Within harmonic transition-state theory on rev-vdW-DF2, Mo(NH)(CO)₄* → Mo(CO)₄* + NH* on the Mo/N-terminated β-Mo₂N(001) surface (remark: this method missed its lab check on barriers) is found to have a log10 of the forward rate coefficient in s⁻¹ at 200 °C of 7.2, a log10 of the forward rate coefficient in s⁻¹ at 300 °C of 8.3 and a log10 of the forward rate coefficient in s⁻¹ at 400 °C of 9.1.
Within harmonic transition-state theory on r²SCAN+rVV10//rev-vdW-DF2, the reaction Hdmpd* → dmpd* + H* on Ru(0001) (Hdmpd: 2,4-dimethyl-1,3-pentadiene, dmpd: 2,4-dimethylpentadienyl) (remark: the same calculation in rev-vdW-DF2 missed its lab check on barriers) is found to have a log10 of the forward rate coefficient in s⁻¹ at 200 °C of 9.3, a log10 of the forward rate coefficient in s⁻¹ at 300 °C of 9.9, a log10 of the forward rate coefficient in s⁻¹ at 400 °C of 10.4, a common logarithm of the rate constant of the back reaction in s⁻¹ per site, at 300 °C and unit coverages of 3.2 and a log10 of the reaction probability per gas-surface collision at 300 °C of 0.0.
Within harmonic transition-state theory on RPBE//rev-vdW-DF2, CH₃* + NH₂* formation from CH₃NH₂* on the (210) plane of TiSi with a terminating Si layer (unit cell edges b < c < a) is found to have a log10 of the forward rate coefficient in s⁻¹ at 200 °C of -11.3, a log10 of the forward rate coefficient in s⁻¹ at 300 °C of -7.1, a log10 of the forward rate coefficient in s⁻¹ at 400 °C of -4.2, a common logarithm of the rate constant of the back reaction in s⁻¹ per site, at 300 °C and unit coverages of -4.5 and a log10 of the reaction probability per gas-surface collision at 300 °C of -17.4.
Within harmonic transition-state theory on optB88-vdW//rev-vdW-DF2, the dissociation of adsorbed CH₂C(O)CCHCHC into adsorbed CHC(O)CCHCHC and H on Rh(211) (remark: the same calculation in rev-vdW-DF2 missed its lab check on barriers) is found to have a log10 of the forward rate coefficient in s⁻¹ at 200 °C of 4.4, a log10 of the forward rate coefficient in s⁻¹ at 300 °C of 6.0, a log10 of the forward rate coefficient in s⁻¹ at 400 °C of 7.0 and a common logarithm of the rate constant of the back reaction in s⁻¹ per site, at 300 °C and unit coverages of 5.8.
Within harmonic transition-state theory on rev-vdW-DF2, CH₂CH(ads) → CH₂(ads) + CH(ads) on Mo₃Si(110) with Si termination (remark: this method missed its lab check on barriers) is found to have a log10 of the forward rate coefficient in s⁻¹ at 200 °C of 1.1, a log10 of the forward rate coefficient in s⁻¹ at 300 °C of 3.2, a log10 of the forward rate coefficient in s⁻¹ at 400 °C of 4.7 and a common logarithm of the rate constant of the back reaction in s⁻¹ per site, at 300 °C and unit coverages of 5.6.
Within harmonic transition-state theory on r²SCAN+rVV10//rev-vdW-DF2, the reaction Cu(Me-amd)* → Cu(CH3NC(CH3)NCH2)* + H* on Cu(111) (Me-amd: N,N'-dimethylacetamidinate) (remark: the same calculation in rev-vdW-DF2 missed its lab check on barriers) is found to have a log10 of the forward rate coefficient in s⁻¹ at 200 °C of 4.3, a log10 of the forward rate coefficient in s⁻¹ at 300 °C of 5.9, a log10 of the forward rate coefficient in s⁻¹ at 400 °C of 7.0, a common logarithm of the rate constant of the back reaction in s⁻¹ per site, at 300 °C and unit coverages of 8.2 and a log10 of the reaction probability per gas-surface collision at 300 °C of 0.0.
Within harmonic transition-state theory on RPBE//rev-vdW-DF2, bond scission in adsorbed N₂H₄ to give 2 NH₂* on Ni(111) is found to have a log10 of the forward rate coefficient in s⁻¹ at 200 °C of 9.3, a log10 of the forward rate coefficient in s⁻¹ at 300 °C of 10.1, a log10 of the forward rate coefficient in s⁻¹ at 400 °C of 10.7, a common logarithm of the rate constant of the back reaction in s⁻¹ per site, at 300 °C and unit coverages of -2.7 and a log10 of the reaction probability per gas-surface collision at 300 °C of -4.1.
Within harmonic transition-state theory on rev-vdW-DF2, CH₂OH* → CHOH* + H* on Al/Co-terminated CoAl(110) (remark: this method missed its lab check on barriers) is found to have a log10 of the forward rate coefficient in s⁻¹ at 200 °C of 12.2, a log10 of the forward rate coefficient in s⁻¹ at 300 °C of 12.4, a log10 of the forward rate coefficient in s⁻¹ at 400 °C of 12.6 and a common logarithm of the rate constant of the back reaction in s⁻¹ per site, at 300 °C and unit coverages of 8.3.
Within harmonic transition-state theory on r²SCAN+rVV10//rev-vdW-DF2, the surface reaction SiCl₃CH₃(a) → CH₃(a) + SiCl₃(a) over Ni-terminated Ni₂Si(100) (δ phase, axes b < a < c) (remark: the same calculation in rev-vdW-DF2 missed its lab check on barriers) is found to have a log10 of the forward rate coefficient in s⁻¹ at 200 °C of 3.2, a log10 of the forward rate coefficient in s⁻¹ at 300 °C of 4.8, a log10 of the forward rate coefficient in s⁻¹ at 400 °C of 5.9, a common logarithm of the rate constant of the back reaction in s⁻¹ per site, at 300 °C and unit coverages of 2.4 and a log10 of the reaction probability per gas-surface collision at 300 °C of -1.3.
the dissociation step *CCO → *CO + *C on the (111) facet of Mo was studied in harmonic transition-state theory on r²SCAN+rVV10//rev-vdW-DF2 (remark: the same calculation in rev-vdW-DF2 missed its lab check on barriers), where its log10 of the forward rate coefficient in s⁻¹ at 200 °C equals 5.5, its log10 of the forward rate coefficient in s⁻¹ at 300 °C equals 6.9, its log10 of the forward rate coefficient in s⁻¹ at 400 °C equals 7.8 and its common logarithm of the rate constant of the back reaction in s⁻¹ per site, at 300 °C and unit coverages equals 11.4.
SiCl₂* ⟶ SiCl* + Cl* at the Si-terminated (011) facet of PtSi (lattice constants b < a < c) was studied in harmonic transition-state theory on optB88-vdW//rev-vdW-DF2 (remark: the same calculation in rev-vdW-DF2 missed its lab check on barriers), where its log10 of the forward rate coefficient in s⁻¹ at 200 °C equals 8.5, its log10 of the forward rate coefficient in s⁻¹ at 300 °C equals 9.2, its log10 of the forward rate coefficient in s⁻¹ at 400 °C equals 9.8, its common logarithm of the rate constant of the back reaction in s⁻¹ per site, at 300 °C and unit coverages equals 5.3 and its log10 of the reaction probability per gas-surface collision at 300 °C equals 0.0.
the elementary step CH₃CCH* + * → CH₃CC* + H* on CoSi₂(111) with Si termination was studied in harmonic transition-state theory on r²SCAN+rVV10//rev-vdW-DF2 (remark: the same calculation in rev-vdW-DF2 missed its lab check on barriers; a much lower path may exist), where its log10 of the forward rate coefficient in s⁻¹ at 200 °C equals -3.3, its log10 of the forward rate coefficient in s⁻¹ at 300 °C equals -0.3, its log10 of the forward rate coefficient in s⁻¹ at 400 °C equals 1.7, its common logarithm of the rate constant of the back reaction in s⁻¹ per site, at 300 °C and unit coverages equals 5.0 and its log10 of the reaction probability per gas-surface collision at 300 °C equals 0.0.